First-principles data

| crystal | symmetry | case | functional | remark | result |
|---|---|---|---|---|---|
| amorphous InGaZnO<sub>4</sub> quenched at 270 K/ps | - | Ga atom (bonded to 4 O; 3.38 Å from the defect) at an O vacancy (charge 0; the missing O was bonded to 1 In, 1 Ga and 2 Zn; nearest metals In at 1.6 Å, Zn at 1.8 Å, Ga at 2.3 Å, Zn at 2.8 Å and Ga at 3.4 Å) | HSE06 on r2SCAN geometries | such values missed their lab check; a learned potential made the glass | ⁷¹Ga NMR quadrupolar coupling parameter C_Q 19.0 MHz |
| clean Ru(0001) surface | - | reaction SiH3(NiPr2) → SiH2(NiPr2)* + H* (SiH3(NiPr2) = (diisopropylamino)silane) at a full inhibitor layer of aniline (bound by aniline → C6H6N* + ½ H2; 1.9 per nm²), 1.57 nm² cell | optB88-vdW//r2SCAN+rVV10 | not checked against measurements | transition-state energy relative to the separated reactants -2.69 eV; E(adsorbed products) − E(separated reactants) -2.83 eV |
| (110) GaAs capped with HfO<sub>2</sub> | - | Ga atom (bonded to 1 H at 1.56 Å and 3 As at 2.47 to 2.48 Å; 1.0 Å into the GaAs from the interface) in a stack | HSE06 ΔSCF | atoms' shifts narrowly missed their lab check; one small model of the interface | Ga 2p CLS vs. mean BE inside GaAs -0.49 eV |
| amorphous Si<sub>3</sub>N<sub>4</sub> surface with 4.3 NH<sub>2</sub> nm⁻² and 4.3 NH nm⁻² | - | reaction N-H* + HfCl4 → N-HfCl3* + HCl at a full inhibitor layer of butanoic acid (bound by nPrCOOH + NH2* → C4H7O2* + NH3; 4.3 per nm²), 1.16 nm² cell, gas at 10 Pa | transition-state theory on ωB97M-V//r2SCAN+rVV10 | not checked against measurements; from a constrained structure, not a true saddle; its edge-sharing tetrahedra may be unusually reactive; one patch of a glass that a learned potential made; the slab has a lower form; the true top may be higher; with estimated vibrations | log₁₀ of the net reaction rate per surface site (s⁻¹) at 150 °C, side reactions ignored -5.8; log₁₀ of the net reaction rate per surface site (s⁻¹) at 250 °C, side reactions ignored -3.3; log₁₀ of the net reaction rate per surface site (s⁻¹) at 350 °C, side reactions ignored -3.0 |
| Si at the Mo(110)/TiN(111) coincidence interface with Ti-terminated TiN | - | one solute atom per 0.98 nm², matched at 14:13 surface cells, rotated by 0.8°, TiN strained by 0.2% and -2.7% | r2SCAN meta-GGA | not checked against measurements; an idealized interface, with no sites tried inside the TiN | surface segregation energy, substitutional solute in bulk Mo to the TiN fracture surface, negative if bound 0.10 eV |
| Y/F co-substituted polar orthorhombic HfO<sub>2</sub>, Y at 6.25% of the cation sublattice and F at 3.12% of the anion sublattice | - | stress-free, one quasi-random Hf30Y2O62F2 cell | HSE06 hybrid DFT | not checked against measurements | a lattice parameter 5.264 Å; unit-cell dimension along the b axis 5.052 Å; lattice parameter c 5.088 Å |
| hydroxylated α-cristobalite SiO<sub>2</sub>(101) (single silanols, 4.9 OH/nm²) | - | gain peak (mostly the Si-O stretch of O bonded to two Si) in the infrared difference spectrum (after less before, reacting groups only, field normal to the surface, 20 cm-1 line width) of the step O-H* + SiH3(NiPr2) → O-SiH3* + HNiPr2, 1.6 nm² cell | r2SCAN+rVV10 | not checked against measurements; the product may have lower forms | increase in I<sub>IR</sub> per cell, reported as one line of the same peak amplitude 230 km/mol |
| aqueous complexation of [Pt(H<sub>2</sub>O)<sub>4</sub>]²⁺ by C<sub>2</sub>H<sub>8</sub>N<sub>2</sub> yielding [Pt(C<sub>2</sub>H<sub>8</sub>N<sub>2</sub>)(H<sub>2</sub>O)<sub>2</sub>]²⁺ + 2 H<sub>2</sub>O | - | ligand, in any protonation state: ethylenediamine | r2SCAN-D4/SMD//B3LYP-D4 with 12 explicit outer waters | the same calculation in ωB97M-V/SMD missed its lab check; the method's mean absolute error on like measurements is 1.9 log units; a structure keeps a stray imaginary mode | binding constant expressed as log10 K at 25 °C 27.7 |
| F-decorated O vacancy close to the interface of Al<sub>2</sub>O<sub>3</sub> on Si(001) | - | 0.2 Å into the amorphous Al2O3 from interface 1, the upper (001) face of Si against Al2O3 | r2SCAN meta-GGA | one site in one model; the same calculation in HSE06 missed its lab check | Fermi energy relative to the Si VBM at which charge states +1 and -1 are equally stable 0.52 eV |
| AlH<sub>2</sub>(acac)* on Mo(110) | - | acac: acetylacetonate | r2SCAN+rVV10//rev-vdW-DF2 | the same calculation in rev-vdW-DF2 missed its lab check on binding energies; some starts fell apart, so it may be short-lived | G<sub>ads</sub> (harmonic), 10 Pa, 200 °C -2.47 eV; G<sub>ads</sub> (harmonic), 10 Pa, 300 °C -2.15 eV; G<sub>ads</sub> (harmonic), 10 Pa, 400 °C -1.84 eV |
| unsupported (001) nanosheet comprising 8 cationic layers of orthorhombic Pca21-Hf<sub>0.5</sub>Zr<sub>0.5</sub>O<sub>2</sub> | - | polar axis c, Hf and Zr in alternate planes, with 2 × (O replaced by 2 F) on each face per 26 Å² cell, faces named by its polarization as cut | r2SCAN+rVV10 | not checked against measurements; the film left that phase as it relaxed, and what it became depends on the search | excess stress per surface in the direction of the 5.04 Å cell edge (positive values tensile) -8.79 N/m; excess in-plane normal force per unit width per face perpendicular to the 5.04 Å cell edge (positive in tension) -7.71 N/m; magnitude of the excess stress σ<sub>xy</sub> per face (x along the 5.04 Å cell edge) 0.01 N/m |
| adsorbed Ru monomer on I-modified Cu(111) (¼ ML I) | - | - | r2SCAN+rVV10 | functionals disagree on its spin; the added element's arrangement is assumed | nearest-neighbor Cu distance at the saddle point of the minimum-barrier hop 2.44 Å; z<sub>TS</sub> − z<sub>top</sub>(clean) for the lowest-barrier hop -0.19 Å; Bader charge in the transition state (TS) of the easiest hop 0.29 e; size of the adatom's Hirshfeld spin moment at the activated state of the easiest hop 2.21 μB |
| gas-phase dissociation TiCp2Me2 → TiCp2Me + CH3 | - | - | PBE0-D3(BJ)//ωB97X-D3(BJ) | not checked against measurements | 0 K bond dissociation energy 1.63 eV |
| bare Ir(111) | - | O atom (bonded to Ru) of intact adsorbed RuO4, coverage 0.98 per nm² | r2SCAN on r2SCAN+rVV10 geometries | at best metastable, as a reacted form is lower | ground-state q<sub>Bader</sub>(O) -0.56 e; final-state Bader charge of O, including the core-hole charge -0.48 e; adsorbate Bader electron gain in the core-hole state (overstates charge transfer) 0.96 |
| Ba-doped polar orthorhombic HfO<sub>2</sub> (Pca2₁) with Ba on 3.12% of cation sites and charge-compensating vacancies on 1.56% of O sites | - | (111) film at +2% biaxial strain, one quasi-random Hf31BaO63 cell, uniform polarization reversal with the polar and spacer layers swapping roles | DFT-LDA | not checked against measurements | energy offset of the reversed-polarization state from the starting state, without dopant migration 18.8 meV per formula unit; P<sub>sp</sub> (half the switching charge along c) 48.5 μC/cm² |
| amorphous In2O3 | - | O atom (of a hydroxyl; neighbours In at 2.25 Å (which has 5 O), In at 2.30 Å (6 O), In at 2.35 Å (6 O); H at 0.996 Å; 1.0 Å from the defect) at interstitial H (charge +1; as a hydroxyl; nearest metals In at 2.6 Å, In at 2.6 Å, In at 2.9 Å, In at 3.0 Å and In at 3.2 Å) | LAK with a full core hole on r2SCAN geometries | such values missed their lab check; a learned potential made the glass | O K-edge XAS onset shift vs. the same atom in the defect-free structure 2.08 eV; centre-of-gravity shift of the O K-edge absorption spectrum with respect to the same atom in the defect-free cell 1.21 eV |
| the gas-phase reaction Al(CH3CH(CH3)O)(CH3)2 + SiCl(OSiH3)3 → Al(CH3)2Cl + Si(OSiH3)3(OCH(CH3)2) | - | second reactant: a molecular model of a chloride; surface modeled: silica | PBE0-D3(BJ)//ωB97X-D3(BJ) | not checked against measurements | H(products) − H(reactants) at 298 K -49.6 kJ/mol |
| Hf<sub>0.5</sub>Zr<sub>0.5</sub>O<sub>2</sub> in the monoclinic P21/c phase | - | clamped to the polar phase's (001) plane at 0% biaxial strain, in its own lowest orientation, one quasi-random Hf16Zr16O64 cell | HSE06 on r2SCAN+rVV10 geometries | not checked against measurements | energy above the polar Pca2_1 film -55.8 meV per formula unit |
| monoclinic HfO2 | P21/c | N on O's site next to Si on Hf's site, charge -1, at a 4-fold site of O, C1 symmetry | RPBE at r2SCAN's lattice | - | interatomic distance d_Si–O from the defect Si, averaged over 3 adjacent O atoms 1.695 Å; N–Si bond length at the defect 1.771 Å |
| periclase (MgO) | - | Ag at an interstitial site | r2SCAN with HSE06 band edges | a lower state may be missing; less sure for a partly filled d or f shell; the host's gap may be too narrow | ε(+/0) − E<sub>v</sub> 5.65 eV; E<sub>c</sub> − ε(+/0) 0.89 eV; ε(0/−) − E<sub>v</sub> 6.30 eV; E<sub>c</sub> − ε(0/−) 0.24 eV |
| amorphous SiOCN with 11% H (modelled as Si40O40N18C10H14) | - | one HF molecule | transition-state theory on r2SCAN+rVV10 | not checked against measurements; the glass is a bond-switching model; may hold only below about 10^0 Pa; for the intact gas, which may also react with the glass; uncertain by an order of magnitude or more; a real film may be far more permeable; in some cells one of the path's saddles is unconfirmed, so the barrier may be too low, or the gas only turns or shifts at the saddle | 5-cell median of log₁₀ permeability at 25 °C in the dilute limit, with permeability in mol·m/(m²·s·Pa) -10.6 |
| Si–H bond breaking by F⁻ attack on Si(GeH<sub>3</sub>)(SiH<sub>3</sub>)<sub>2</sub>-H in water (cluster model for SiGe) | - | 3 further explicit waters, etchant at 1 mol/L, associative path | ωB97M-V/SMD//B3LYP-D4 | this method missed its lab check | gas-phase electronic component of the free-energy barrier at 25 °C 9.2 kJ/mol; continuum solvation contribution to ΔG‡ at 25 °C 59.9 kJ/mol; ZPE correction to the activation free energy at 25 °C 3.2 kJ/mol; thermal enthalpy component of the free energy barrier at 25 °C -2.3 kJ/mol; activation entropy term −TΔS‡ at 25 °C 60.7 kJ/mol |
| gas-phase dissociative electron attachment e⁻ + MeNH2 → CH2NH2 + H⁻ | - | parent molecule: methylamine | B2GP-PLYP-D3(BJ)//ωB97X-D3(BJ) | not checked against measurements | thermochemical onset at 0 K 3.32 eV |
| (Be, O)-codoped rock-salt AlN with 2.08% of the cations replaced by Be and 2.08% of the anions by O | - | stress-free, one quasi-random Al47BeN47O cell | r2SCAN+rVV10 | not checked against measurements | a lattice parameter 4.030 Å |